Simulation summary

## monoclinic InGaZnO4 (P2/m, monoclinic), W(In)-V(Zn) pair, Ga and Zn ordered in rows, charge 0, spin 1/2, on the In site with 6 O at a mean 2.19 Å, about C1 symmetry, nucleus: In with 6 O at 2.14 to 2.24 Å, 3.34 Å from the atom with the most spin
DD-PBE0 on HSE06 geometries results
remark: sensitive to the k-mesh; the isotropic part lacks core polarization
isotropic hyperfine coupling constant a_iso for ¹¹⁵In: 270 MHz
anisotropic ¹¹⁵In hyperfine interaction constant b (A∥ = a + 2b): 4.09 MHz

## reaction Hf(CH3O)(MeCp)2(NH3)* → Hf(CH3O)(MeCp)2* + NH3* on Hf/N-terminated HfN(100)
RPBE//rev-vdW-DF2 results
remark: this method puts whole depositions too far uphill
surface reaction energy ΔE, each adsorbate in its own cell: -0.86 eV